DFT results

formula & symmetry & case & theory & remark & result \\
\hline
a-InGaZnO4 (cooling rate 3 K/ps) & - & In atom (bonded to 6 O; to 5 O without the defect; 3.60 Å from the defect) at interstitial H (charge -1; as a hydroxyl; nearest metals Zn at 2.5 Å, Zn at 2.6 Å, Ga at 2.7 Å, Zn at 2.8 Å and Ga at 3.2 Å) & LAK on r2SCAN geometries & such values missed their lab check, which had only other elements; a learned potential made the glass; metals trap two of the electrons, and in HSE06 such forms are almost never as stable as charge +1; includes a lasting rearrangement of the glass & QCC C_Q for In-115 -147 MHz \\
sapphire (Al2O3) & - & defect pair of an interstitial H atom and C at the O position (H_i–C_O), charge 0, C1 symmetry, local vibrational mode: the 2nd highest of 2, a bend or wag of H across its bond to C & PBEsol at r2SCAN's lattice & - & wave number within the harmonic approximation 1134 cm^-1 \\
alpha-quartz SiO2 & P3221 & Al on Si's site, in its lowest form at each charge & DD-r2SCAN & not checked against measurements & defect relaxation volume in charge state -1 at E_F = E_VBM 9.9 Å^3; relaxation volume ΔV_rel of the -1 charge state, Fermi energy at the conduction band edge -10.8 Å^3; rate of change of the formation energy with equibiaxial tensile strain in (001), charge -1, Fermi level at the top of the valence band -47 meV/%; minimum ∂E_form/∂ε over orientations, uniaxial tension along [100] with lateral relaxation, charge state -1, Fermi level at E_v -29 meV/%; maximum strain derivative of the defect formation energy over orientations, uniaxial tension along [100], charge state -1, Fermi level at the VBM -3 meV/% \\
dissociative electron attachment to gas-phase S2Cl2 yielding SSCl⁻ + Cl & - & parent molecule: disulfur dichloride & PBE0-D3(BJ)//ωB97X-D3(BJ) & not checked against measurements; a ground state's spin is unsure & thermodynamic threshold energy at 0 K 0.02 eV \\
lanthanum and scandium co-doped monoclinic HfO2 (P21/c) on 3.12% and 3.12% of cation sites respectively, with 1.56% of O sites vacant for charge compensation & - & relaxed lattice parameters and positions (zero stress), one Hf30LaScO63 SQS, no configurational averaging & r2SCAN+rVV10 & not checked against measurements & shortest axis of the pseudocubic unit cell 5.101 Å; length of the middle pseudocubic axis 5.197 Å; largest pseudocubic lattice parameter 5.270 Å \\
zinc-blende SiGe & - & migration of the Mg interstitial, an ordered alloy, path: the lowest for long-range travel, charge +2 & DFT (PBEsol) & not checked against measurements & diffusion energy barrier 0.89 eV; ΔV_m (> 0 if the migration barrier rises under compression) 4.9 Å^3; dE_m/dε for in-plane biaxial strain, (001) plane (ε > 0 in tension) -31 meV/%; minimum strain derivative of the migration barrier over orientations, uniaxial stress along [110] (tensile strain positive) -35 meV/%; maximum strain derivative of the migration barrier over orientations, uniaxial stress along [110] (tensile strain positive) 6 meV/% \\
zinc- and zirconium-codoped wurtzite AlN, with 16.7% and 16.7% of cation sites occupied, respectively & - & (0001) layer biaxially strained by -1%, one quasi-random Al32Zn8Zr8N48 structure, one polar domain & DFT (PBEsol) & the same calculation in r2SCAN+rVV10 missed its lab check & effective thin-film piezoelectric coefficient d33,f (substrate-clamped, along the surface normal) 7.26 pm/V \\
pristine (100) surface of TiN & - & reaction [C2H3O2]* + Ru(EtCp)(dmpd) → dmpd* + [C2H3O2]Ru(EtCp)* (Ru(EtCp)(dmpd) = (2,4-dimethylpentadienyl)(ethylcyclopentadienyl)ruthenium) at a full inhibitor layer of acetic acid (bound by AcOH → C2H3O2* + ½ H2; 5.6 per nm²), lateral cell area: 1.78 nm² & r2SCAN+rVV10 & not checked against measurements; from a constrained structure, not a true saddle & E_TS relative to the separated reactants 5.03 eV \\
Sc(acac)3 adsorbed on Sc/Si-terminated ScSi(010) (axes c < a < b) & - & acac: acetylacetonate & detailed balance with unit sticking on r2SCAN+rVV10//rev-vdW-DF2 & the same calculation in rev-vdW-DF2 missed its lab check on binding energies; the program warned about an electronic state & desorption rate constant at 200 °C, log10(k/s⁻¹) -38.0; desorption rate constant at 300 °C, log10(k/s⁻¹) -27.4; desorption rate constant at 400 °C, log10(k/s⁻¹) -20.1 \\
the third transition state in the aqueous cleavage of the Si-Si bond of Si(OH)-Si across the dimer of a nine-atom cage cut from Si(100) and capped with H (a cluster model of silicon) by HF & - & 3 further explicit waters, etchant at 1 mol/L, associative path; at this point: 2 H transfers & B3LYP-D4/C-PCM & - & Si(central)–Si(leaving) bond length 3.930 Å; imaginary frequency (absolute value) 967 cm^-1 \\
O-deficient, Be-doped monoclinic ZrO2 (P21/c), 3.12% of cation sites holding Be and 1.56% of O sites empty for charge neutrality & - & lattice-matched to the polar phase's (001) plane under +2% biaxial strain, own minimum-energy orientation, cation disorder from a single Zr31BeO63 SQS & DFT (PBEsol) & not checked against measurements & shortest axis of the pseudocubic unit cell 5.124 Å; length of the middle pseudocubic axis 5.170 Å; largest pseudocubic lattice parameter 5.358 Å \\
clean (0001) surface of ruthenium & - & surface Ru atom (bonded to 9 Ru, and to O of the adsorbate; level with the adsorbate-free surface's top heavy atom; one of 3 alike) beside intact adsorbed O2, 0.99 nm⁻² coverage & RPBE ΔSCF on r2SCAN+rVV10 geometries & at best metastable, as a reacted form is lower & binding energy of the Ru 3d5/2 photoemission line (zero at the Fermi level, calibrated using one measured line) 279.81 eV; Ru 3d5/2 binding energy shift relative to the substrate peak -0.19 eV \\
Ir & Fm-3m & Ge on Ir's site at the 1/2⟨110⟩ 60° dislocation, dislocation with b = 1/2⟨110⟩ lying along ⟨110⟩ in the (111) slip plane, defect–image distance 8.1 Å along the line & DFT (PBEsol) & - & nearest-neighbor distance of Ge in the bulk 2.69 Å; Löwdin charge of Ge in the bulk -0.37 e \\
tetragonal Hf0.5Zr0.5O2 (P42/nmc) with cation sites 12.5% occupied by Nb and 3.12% vacant as charge compensation & - & relaxed lattice parameters and positions (zero stress), one Zr14Hf13Nb4O64 SQS, no configurational averaging & DFT-LDA & not checked against measurements; the tetragonal cell is distorted, and is tetragonal only on average & theoretical E_gap (counting any defect levels) 3.08 eV \\
clean GaN(10-10) surface with an adsorbed Sb_6 cluster & - & lowest-energy structure found, unreacted with the surface & rev-vdW-DF2 & the same calculation in r2SCAN+rVV10 missed its lab check; a larger cell may hold a lower, longer shape & energy per atom to break the cluster up completely into isolated adatoms on the surface 0.94 eV; binding energy of one atom to the rest of the adsorbed cluster, relative to an isolated adatom (positive if bound) 0.55 eV; average binding energy per atom of the supported cluster, free-atom reference (positive = bound) 3.38 eV; energy cost of dividing into two surface-bound clusters with 4 and 2 atoms 0.11 eV; energy cost of dividing into two surface-bound clusters with 3 and 3 atoms 1.55 eV \\
diamond cubic Si & Fd-3m & B on Si's site next to interstitial Si, charge 0, spin 1/2, about Cs symmetry & r2SCAN on HSE06 geometries & this charge is never the stable one & combined contribution of all boron atoms to the net spin magnetisation 0.36 electrons; combined contribution of all silicon atoms to the net spin magnetisation 0.64 electrons \\